[CHGNet 0.3.0+D3(BJ) (machine-learned potential)] CaH2O2 (space group P-3m1), +4.5% biaxial strain in the (0001) plane: ΔE vs. the undeformed cell = 13.00 meV atom⁻¹, average in-plane stress (tensile positive) = 4.485 GPa
[PET-MAD-S 1.6 (machine-learned potential)] monoclinic GeSiO₄ (space group #14), +2.4% equibiaxial strain in (010), other strain components zero: ΔE vs. the undeformed cell = 19.86 meV atom⁻¹, average in-plane stress (tensile positive) = 14.83 GPa
[PBEsol] tetragonal hafnium oxide (HfO₂) (space group #137), biaxially strained by -1% in the (001) plane (remark: doubtful): ΔE vs. the undeformed cell = 4.503 meV atom⁻¹
[PET-OMAD-S (machine-learned potential)] rhombohedral InSc₂AlO₆ (space group #146), +1.5% equibiaxial strain in (0001), other strain components zero: ΔE vs. the undeformed cell = 7.085 meV atom⁻¹, average in-plane stress (tensile positive) = 6.677 GPa
[MACE-MPA-0 (machine-learned potential)] Mg4GeSiO8 (space group P3m1), -1.5% biaxial strain in the (0001) plane: ΔE vs. the undeformed cell = 3.352 meV atom⁻¹, average in-plane stress (tensile positive) = -3.340 GPa
[LDA] Ti4SeS7, sheet, +0.75% uniaxial strain along a shortest lattice vector (remark: doubtful: the cells may differ in a second way, such as a distortion that only some of them made, so their differences needn't come from the stated change): ΔE vs. the undeformed cell = 0.268 meV atom⁻¹, 2D uniaxial stress σ (positive in tension) = 0.555 N/m
[PBEsol] trigonal copper aluminum ditelluride (CuAlTe₂) (space group #156), +1% equibiaxial strain in (0001), other strain components zero: ΔE vs. the undeformed cell = 1.973 meV atom⁻¹, average in-plane stress (tensile positive) = 1.203 GPa
[r2SCAN] orthorhombic silica (SiO₂) (space group #20), +2% equibiaxial strain in (001), other strain components zero: ΔE vs. the undeformed cell = 1.673 meV atom⁻¹, average in-plane stress (tensile positive) = 1.301 GPa
[PBEsol] SbGaSe₂Te, 2D form, +1% in-plane biaxial strain: ΔE vs. the undeformed cell = 1.261 meV atom⁻¹, average in-plane stress (tensile positive) = 0.916 N/m
[PBE] tetragonal Cu₂ZnO₄ (space group #141), +2% equibiaxial strain in (110), other strain components zero: ΔE vs. the undeformed cell = 2.898 meV atom⁻¹, average in-plane stress (tensile positive) = 2.790 GPa
[PET-OMat-S (machine-learned potential)] tetragonal FeCo₂Ni (space group #123), -1% strain applied along the [100] axis: ΔE vs. the undeformed cell = 0.380 meV atom⁻¹, uniaxial stress (tension positive) = -1.117 GPa
[LDA] alpha-SnCN₂H₅I₃ (space group #38), -1.5% strain applied along the [010] axis: ΔE vs. the undeformed cell = 0.235 meV atom⁻¹, uniaxial stress (tension positive) = -0.201 GPa
[SevenNet-l3i5+D3(BJ) (machine-learned potential)] tetragonal NaMn₂InTe₄ (space group #121), [110] axis strained by +4.5%, remaining dimensions unchanged: ΔE vs. the undeformed cell = 10.28 meV atom⁻¹, uniaxial stress (tension positive) = 2.156 GPa
[PET-MAD-S 1.6 (machine-learned potential)] orthorhombic Ba₂BiTaO₆ (space group #25), +2% strain applied along the [001] axis: ΔE vs. the undeformed cell = 0.401 meV atom⁻¹, uniaxial stress (tension positive) = 0.283 GPa
[SevenNet-l3i5 (machine-learned potential)] CoPt2Ni3Si6 (space group P4mm), -1% biaxial strain in the (001) plane (remark: doubtful: it relaxed to a cell whose proportions differ from the given one's by over 8%): ΔE vs. the undeformed cell = 1.393 meV atom⁻¹, average in-plane stress (tensile positive) = -1.813 GPa
[PBEsol+D3(BJ)] MoSTe, 2D form, +2% uniaxial strain along the shortest lattice vector, other dimensions fixed: ΔE vs. the undeformed cell = 4.468 meV atom⁻¹, 2D uniaxial stress σ (positive in tension) = 2.236 N/m
[PBE+D3(BJ)] tetragonal In₂SbBi (space group #99), +2.25% equibiaxial strain in (001), other strain components zero: ΔE vs. the undeformed cell = 9.389 meV atom⁻¹, average in-plane stress (tensile positive) = 2.221 GPa
[LDA] orthorhombic zirconium germanate (ZrGeO₄) (space group #65), +3% strain applied along the [100] axis: ΔE vs. the undeformed cell = 10.06 meV atom⁻¹, uniaxial stress (tension positive) = 9.829 GPa
[r²SCAN+D3(BJ)] monoclinic ZnC₂S₄ (space group #14), -1% strain applied along the [001] axis: ΔE vs. the undeformed cell = 0.182 meV atom⁻¹, uniaxial stress (tension positive) = -0.293 GPa
[GFN1-xTB (tight binding)] WSSe, 2D form, +1.2% in-plane biaxial strain: ΔE vs. the undeformed cell = 3.505 meV atom⁻¹, average in-plane stress (tensile positive) = 1.497 N/m
[PBE] MnFeBr₄, 2D form, uniaxial strain of +2% in the sheet plane, transverse to the shortest primitive vector (remark: doubtful: it includes the strain energy of another functional's geometry): ΔE vs. the undeformed cell = -2.881 meV atom⁻¹
[PET-OMAD-S (machine-learned potential)] hexagonal Ga₃V₃N₈ (space group #174), biaxially strained by -1% in the (0001) plane: ΔE vs. the undeformed cell = 2.060 meV atom⁻¹, average in-plane stress (tensile positive) = -2.571 GPa
[PBE+D3(BJ)] trigonal WMo₃S₄Se₄ (space group #156), +3.6% [11-20]/[1-100] shear strain: ΔE vs. the undeformed cell = 6.211 meV atom⁻¹, shear stress component = 2.990 GPa
[PET-OMat-S+D3(BJ) (machine-learned potential)] rhombohedral ScInAlGaO₆ (space group #146), biaxially strained by -1.5% in the (0001) plane: ΔE vs. the undeformed cell = 6.155 meV atom⁻¹, average in-plane stress (tensile positive) = -6.234 GPa
[rigid-ion Morse (force field)] trigonal MgZn₃O₄ (space group #156), biaxially strained by -0.8% in the (0001) plane: ΔE vs. the undeformed cell = 0.845 meV atom⁻¹, average in-plane stress (tensile positive) = -1.460 GPa
[SevenNet-l3i5 (machine-learned potential)] rhombohedral SiGe (space group #166), biaxially strained by +1% in the (0001) plane: ΔE vs. the undeformed cell = 2.204 meV atom⁻¹, average in-plane stress (tensile positive) = 1.589 GPa
[GFN1-xTB (tight binding)] hexagonal SnGe₃ (space group #187), biaxially strained by +2% in the (0001) plane: ΔE vs. the undeformed cell = 7.650 meV atom⁻¹, average in-plane stress (tensile positive) = 2.144 GPa
[PBE+D3] rhombohedral InAl₂GaO₆ (space group #146), biaxially strained by +1% in the (0001) plane: ΔE vs. the undeformed cell = 2.812 meV atom⁻¹, average in-plane stress (tensile positive) = 4.449 GPa
[CHGNet 0.3.0 (machine-learned potential)] spinel CdY₂Se₄ (space group #227), +2.25% [110]/[001] shear strain: ΔE vs. the undeformed cell = 0.397 meV atom⁻¹, shear stress component = 0.191 GPa
[SevenNet-0 (machine-learned potential)] In3PAsSb (space group Cm), +3% uniaxial strain along [100]: ΔE vs. the undeformed cell = 3.867 meV atom⁻¹, uniaxial stress (tension positive) = 1.356 GPa
[PBE+D3(BJ)] t-barium tetrafluorostannate, +2% strain applied along the [110] axis: ΔE vs. the undeformed cell = 0.810 meV atom⁻¹, uniaxial stress (tension positive) = 0.738 GPa
[LDA] HfZr6CN6 (space group Cm), -1.5% biaxial strain in the (100) plane (remark: doubtful): ΔE vs. the undeformed cell = 10.47 meV atom⁻¹